Within PBE+D3(BJ), HgCdSeTe in R3m (remark: doubtful) is found to have a C$_{44}$ of 10.16 GPa, a VRH Poisson's ratio of 0.380, a longitudinal sound velocity v$_l$ (polycrystalline) of 2.957 km/s, a polycrystalline shear wave velocity of 1.300 km/s and an elastic Debye temperature θ$_D$ of 137.2 K.
L12 ThRh$_3$ was studied in r2SCAN meta-GGA, where its C$_{44}$ equals 85.32 GPa, its VRH Poisson's ratio equals 0.312, its longitudinal sound velocity v$_l$ (polycrystalline) equals 4.707 km/s, its polycrystalline shear wave velocity equals 2.459 km/s and its elastic Debye temperature θ$_D$ equals 316.8 K.
Within DFT (PBE), Li1 Mg1 Pd1 Sn1 in F-43m is found to have a C$_{44}$ of 63.59 GPa, a VRH Poisson's ratio of 0.284, a longitudinal sound velocity v$_l$ (polycrystalline) of 4.541 km/s, a polycrystalline shear wave velocity of 2.495 km/s and an elastic Debye temperature θ$_D$ of 318.8 K.
Ga2 P1 Sb1 in P-4m2 was studied in SevenNet-l3i5 (machine-learned potential), where its C$_{44}$ equals 36.11 GPa, its VRH Poisson's ratio equals 0.277, its theoretical Vickers hardness (H$_v$, empirical model) equals 4.564 GPa, its longitudinal sound velocity v$_l$ (polycrystalline) equals 4.485 km/s, its polycrystalline shear wave velocity equals 2.493 km/s and its elastic Debye temperature θ$_D$ equals 282.9 K.
Ga1 In2 Sb3 in I-4m2 was studied in PBEsol+D3 (remark: doubtful), where its C$_{44}$ equals 28.16 GPa, its VRH Poisson's ratio equals 0.307, its theoretical Vickers hardness (H$_v$, empirical model) equals 3.228 GPa, its longitudinal sound velocity v$_l$ (polycrystalline) equals 3.682 km/s, its polycrystalline shear wave velocity equals 1.943 km/s and its elastic Debye temperature θ$_D$ equals 202.7 K.
lithium metaphosphate in R3m was studied in PBE+D3(BJ), where its C$_{44}$ equals -2.03 GPa.
SrCdO2 in R-3m was studied in SevenNet-l3i5 (machine-learned potential), where its C$_{44}$ equals 34.47 GPa, its VRH Poisson's ratio equals 0.345, its longitudinal sound velocity v$_l$ (polycrystalline) equals 4.679 km/s, its polycrystalline shear wave velocity equals 2.278 km/s and its elastic Debye temperature θ$_D$ equals 305.6 K.
Within PET-MAD-S 1.6 (machine-learned potential), CsSnBrCl2 in P4/mmm is found to have a C$_{44}$ of 5.19 GPa.